First-principles data

Within r2SCAN, CsCl-type MgPd (Pm-3m) is found to have a density of 6.91 g/cm³, a cohesive energy of 3.62 eV/atom and a states at Fermi level of 0.399 per eV per atom.
Within r2SCAN+U, Sr$_2$CrF$_6$ (P4/mbm) is found to have a density of 3.70 g/cm³ and an energy above competing phases of 149 meV/atom.
Within r2SCAN, Zr$_2$TaNb$_2$Mn$_6$Fe$_2$Al$_2$ (I$\bar{4}$) is found to have a density of 7.59 g/cm³, an energy above competing phases of 71 meV/atom, a cohesive energy of 4.70 eV/atom and a states at Fermi level of 0.72 per eV per atom.
Within r2SCAN, Ni$_3$Pd$_9$B$_2$ (P$\bar{3}$m1) is found to have a density of 9.96 g/cm³, an energy above competing phases of 160 meV/atom, a cohesive energy of 4.55 eV/atom and a states at Fermi level of 0.45 per eV per atom.